Computed values

| crystal | symmetry | case | theory | remark | result |
|---|---|---|---|---|---|
| InGa$_2$Al$_2$P$_5$ | Imm2, No. 44 | - | HSE06 hybrid DFT | - | computed bandgap 2.3 eV |
| HfFeNiSi$_2$ | I$\bar{4}$m2, No. 119 | -2.4% uniaxial strain along [001] | N12-SX | - | mean density of states in a window of roughly ±0.2 eV centred on E$_F$ 0.255 states/eV per atom |
| delafossite CuAlO$_2$ | R$\bar{3}$m, No. 166 | -0.8% uniaxial strain along [11-20] | PET-OMat-S (machine-learned potential) | - | elastic strain energy 0.531 meV per atom; uniaxial normal stress (compression negative) -2.105 GPa |
| Sc$_2$InO | R$\bar{3}$m, No. 166 | - | SevenNet-0 (machine-learned potential) | doubtful: it relaxed to a cell whose proportions differ from the given one's by over 8% | average volume per atom 17 Å³/atom |
| Rb$_3$WO$_3$F$_3$ | R3, No. 146 | - | r2SCAN meta-GGA | - | average ε$_∞$ 2.410; long-wavelength refractive index n$_∞$ averaged over polarisation directions 1.552; birefringence (n$_e$ − n$_o$) -0.058 |
| RhNi$_2$Mg$_3$ | P4/mmm, No. 123 | - | MS-B86bl | - | formation energy per atom -0.2 eV per atom |
| tetragonal Cu2ScLaO2Te2 | No. 99 | - | DFT (PBEsol) | without LO-TO splitting | highest-frequency Γ mode without LO–TO splitting 448 cm^-1 |
| CaYCdAg | F$\bar{4}$3m, No. 216 | - | MACE-MPA-0 (machine-learned potential) | without LO-TO splitting | highest-frequency Γ mode without LO–TO splitting 160 cm^-1 |